dissociation of adsorbed SiClI into adsorbed SiI and adsorbed Cl on the Si-terminated (021) surface of C49-TiSi2 (indexed with a < c < b) by RPBE//rev-vdW-DF2 (remark: not checked against measurements) -> reaction energy (each species adsorbed separately) -0.61 eV
T′-La2PdO4 (I4/mmm), r2SCAN structure by PBEsol + Boltzmann transport with a constant mean free path (remark: the same calculation in r2SCAN missed its lab check; it has a gap, or nearly one, in some functional, so may be no metal; the mean Hall coefficient's sign depends on the scattering that is assumed; may not be converged; so anisotropic that a polycrystal's value can lie far from the mean; numerically unsure, as it hardly conducts in one direction) -> ordinary weak-field Hall coefficient at 295 K (negative if electron-like) (field along a) 25.9 ×10⁻¹⁰ m³/C, ordinary weak-field Hall coefficient at 295 K (negative if electron-like) (field along c) 2.89 ×10⁻¹⁰ m³/C, ordinary weak-field Hall coefficient at 295 K (negative if electron-like) (averaged over directions) 18.2 ×10⁻¹⁰ m³/C
amorphous HfO2 with 6.7 OH per nm², reaction O-H* + HfCp2Me2 → O-Hf(C5H5)2Me* + CH4 (HfCp2Me2 = bis(cyclopentadienyl)dimethylhafnium), 1.19 nm² cell, gas at 10 Pa by transition-state theory on r²SCAN+rVV10 (remark: this method missed its lab check on sticking probabilities; one patch of a glass that a learned potential made) -> log10 of the net rate per site in s⁻¹, ignoring competing reactions (150 °C) 2.2, log10 of the net rate per site in s⁻¹, ignoring competing reactions (250 °C) 1.4, log10 of the net rate per site in s⁻¹, ignoring competing reactions (350 °C) 0.7, log10 of the net rate per site in s⁻¹, ignoring competing reactions (450 °C) 0.3
a-InZnO (In:Zn = 2:1), O atom (bonded to 4 In; 3.72 Å from the defect) at interstitial H (charge -1; as H on metal; nearest metals In at 1.8 Å, In at 1.9 Å, Zn at 2.9 Å, In at 3.0 Å and Zn at 3.4 Å) by r2SCAN (remark: not checked against measurements; a learned potential made the glass; usually not the lowest form at this charge; without the cell's charged background, about 0.2 eV higher per unit of positive charge; with the core hole its sign may differ) -> initial-state O 1s binding-energy shift (relative to its element's mean in the defect-free film) -0.13 eV, initial-state O 1s binding-energy shift (relative to the same atom without the defect) 0.15 eV
non-crystalline In–Ga–Zn oxide with [In]:[Ga]:[Zn] = 4:2:3, Ga atom (bonded to 4 O; 3.93 Å from the defect) at an O vacancy holding one H (charge -1; as H on metal; the missing O was bonded to 3 In and 1 Zn; nearest metals In at 2.2 Å, In at 2.2 Å, Zn at 2.3 Å, In at 2.3 Å and Ga at 3.2 Å) by r2SCAN (remark: such values missed their lab check; a learned potential made the glass; it may ionize in a larger cell; metals trap two of the electrons, and in HSE06 such forms are almost never as stable as charge +1) -> quadrupole coupling C_Q of ⁷¹Ga 16.5 MHz, field-gradient asymmetry η 0.86
a Ga dangling bond (backed by three N) with added H near the interface of Al2O3 on Al0.25Ga0.75N(0001), 0.8 Å into the Al0.25Ga0.75N from interface 1, the Ga face, (0001), of Al0.25Ga0.75N against Al2O3 by HSE06 (remark: one site in one model; a lower structure may be missing; not checked against measurements) -> binding energy (positive if bound) relative to interstitial H 5.0 Å into the Al0.25Ga0.75N (Fermi level at mid-gap of Al0.25Ga0.75N) 0.9 eV, binding energy (positive if bound) relative to interstitial H 5.0 Å into the Al0.25Ga0.75N (Fermi level at the CBM of Al0.25Ga0.75N) 1.97 eV
zinc indium gallium oxide ZnInGaO4 (R3m), N interstitial by r2SCAN (remark: the spin is unsure; a lower state may be missing) -> local moment on the N atom (charge 0, in its PAW sphere) 0.49 μB
non-crystalline In–Ga–Zn oxide with [In]:[Ga]:[Zn] = 3:1:1, O atom (bonded to 3 In and 1 Zn; 2.85 Å from the defect) at interstitial H (charge -1; as a hydroxyl; nearest metals In at 2.5 Å, In at 2.6 Å, In at 2.7 Å, Zn at 2.8 Å and In at 2.8 Å) by LAK on r²SCAN geometries (remark: such values missed their lab check; a learned potential made the glass; metals trap two of the electrons, and in HSE06 such forms are almost never as stable as charge +1; includes a lasting rearrangement of the glass) -> quadrupole coupling C_Q of ¹⁷O 2.81 MHz
aqueous cleavage of the Si-O bond of Si(CH2SiH3)(OH)2-OSiH3 (a cluster model of a low-k film or a silane's monolayer) by HF2⁻, 3 further explicit waters, etchant at 1 mol/L, associative path by r²SCAN-D4/SMD//B3LYP-D4 (remark: this method missed its lab check; the change with temperature is unreliable; a lower path may exist) -> log10 of the Eyring rate per bond in s⁻¹ (80 °C, 1 mol/L of etchant) 2.1
Ta2O5 with an amorphous structure, one H2O molecule, at one cell's lowest site, centred 2.45 Å from the nearest atom of the undisturbed glass, closest contact H to O 1.88 Å, at rest by r²SCAN+rVV10 (remark: a learned potential made the glass; for the intact gas, which may also react with the glass) -> Bader charge of the molecule 0.05 e, longest bond length in the molecule 0.979 Å, largest displacement of an atom of the glass 0.21 Å, strain energy of the glass 0.60 eV
reactant complex of the gas-phase reaction Hf(CH3O)3Cp + Si(NH2)4 → Hf(CH3O)2(NH2)Cp + Si(NH2)3(OCH3), singlet; second reactant: a molecular model of an amino group; surface modeled: silicon nitride by ωB97X-D3(BJ) -> entropy at 298 K and 1 bar relative to the separated reactants -210.9 J/(mol K), Hf-N distance (additional bond between the two reactants) 2.45 Å, Hf-N Mayer bond order (additional bond between the two reactants) 0.34, total Hirshfeld charge on the first reactant's atoms -0.34 e
hydroxylated wurtzite ZnO(0001), with 5.6 bridging OH per nm², C atom (bonded to 2 O and C, and to O of the surface) of intact adsorbed acetic acid, coverage 0.92 per nm² by PBEsol ΔSCF on r²SCAN+rVV10 geometries (remark: the slab has an unscreened polarization field; the slab's own field lowers the top's lines by roughly 0.2 eV against the substrate's; at best metastable, as a reacted form is lower; a bond of the surface opens) -> core-level C 1s binding energy (from the vacuum level of the adsorbate-free surface, calibrated to one measured line) 291.95 eV
layer of CH adsorbed on the nickel/silicon-terminated (010) face of NiSi (indexed with b < a < c), 1.16 nm² cell by rev-vdW-DF2 -> work function (6.9 per nm²) 4.25 eV, mean Bader charge per adsorbate (6.9 per nm²) -1.68 e
4H-SiC, Ru interstitial, in its lowest form at each charge by r2SCAN (remark: not checked against measurements) -> relaxation volume (charge -1, Fermi level at the valence band top) 18.8 Å³, relaxation volume (charge -1, Fermi level at the conduction band bottom) 18.4 Å³, slope of the formation energy with tensile biaxial strain in the (001) plane (charge -1, Fermi level at the valence band top) -473 meV/%, slope of the formation energy with tensile strain under uniaxial stress along [100] (charge -1, Fermi level at the valence band top, minimum over orientations) -218 meV/%, slope of the formation energy with tensile strain under uniaxial stress along [100] (charge -1, Fermi level at the valence band top, maximum over orientations) -147 meV/%
gas-phase electron-impact dissociative ionization e + Ru(NH2)3 → Ru(NH2)2⁺ + NH2 + 2e by CCSD(T)//ωB97X-D3(BJ) (remark: not checked against measurements) -> thermochemical threshold energy at 0 K 10.57 eV
wz-Al0.67Sc0.33N:Mg,Hf with 2.08% Mg and 2.08% Hf as percentages of all cation sites, stress-free, one quasi-random Al30Sc16HfMgN48 cell by HSE06 -> static permittivity perpendicular to c (at fixed strain) 9.31, static permittivity along c (at fixed strain) 13.22
clean Cu(111), ordered monolayer of the thiol C2H6S (R-SH → RS* + ½ H2, R = ethyl), 4.55 molecules per nm², 1 per cell by r²SCAN+rVV10 on rev-vdW-DF2 geometries (remark: this kind of calculation missed its lab check; without the metal adatoms that real thiolates bind; such changes were mostly too negative) -> change in work function on coating -1.33 eV
OH-terminated amorphous Al2O3 (7.2 OH nm⁻²), isopropoxodimethylaluminium adsorbed on a full inhibitor layer of acetylacetone (enol) (bound by Hacac + OH* → C5H7O2* + H2O; 3.6 per nm²), 1.11 nm² cell by r²SCAN+rVV10 (remark: not checked against measurements; one patch of a glass that a learned potential made; the slab has a lower form) -> molecular adsorption energy (negative if bound) -1.62 eV
hydrogenated amorphous silicon carbonitride (SiCN:H) with 39% H (modelled as Si36N22C28H54), reaction Si-C + HCl → Si-Cl + H-C of one molecule with one Si-C bond, at one 1.92 Å bond picked for a low transition state, with the attacked Si bonded to 2 N and 2 C, and the leaving C to 1 H and 3 Si at angles of 93°, 102° and 146° to the bond by rev-vdW-DF2 on r²SCAN+rVV10 geometries (remark: not checked against measurements; the glass is a bond-switching model) -> energy of the molecule beside the bond before it reacts (relative to the free gas and the empty glass) -0.34 eV
gaseous triethylphosphine (PEt3), C atom (bonded to 3 H and C; one of 3 alike), isolated molecule by r²SCAN on r²SCAN+rVV10 geometries -> Bader charge of C (ground state) 0.10 e, Bader charge of C (with the core hole, counting its charge) -1.08 e
gas-phase negative ion formation via e⁻ + YOBr → YO + Br⁻ by PBE0-D3(BJ)//ωB97X-D3(BJ) (remark: not checked against measurements) -> thermochemical threshold energy at 0 K 0.81 eV
1.85 at.% Si-substituted Ge (Fd-3m, impurity density 8.1×10²⁰ cm⁻³), periodic array of neutral dopants, at the undoped r2SCAN lattice by r2SCAN (remark: not checked against measurements) -> calculated change in the band gap from the dopants' lattice strain alone 0.009 eV
single gas-phase pair of neutral P and Hf atoms, lowest electronic state found, relative to the separate atoms by scalar-relativistic r²SCAN (remark: not checked against measurements) -> interaction energy (0.25 Å apart) 10078.0 eV, interaction energy (0.3 Å apart) 6393.2 eV, interaction energy (0.35 Å apart) 4269.8 eV, interaction energy (0.4 Å apart) 2965.4 eV, interaction energy (0.45 Å apart) 2108.6 eV, interaction energy (0.5 Å apart) 1519.0 eV
amorphous HfO2 on an amorphous InGaZn4O7 substrate, Hf atom (bonded to 8 O at 2.03 to 2.75 Å; 3.7 Å into the amorphous HfO2 from the interface) in a stack by r²SCAN ΔSCF on HSE06 geometries (remark: atoms' shifts narrowly missed their lab check; one small model of the interface; the frozen core made Hf's shifts 21% too large in test molecules) -> core-level Hf 4f binding-energy shift (relative to the mean line inside the amorphous HfO2) 0.34 eV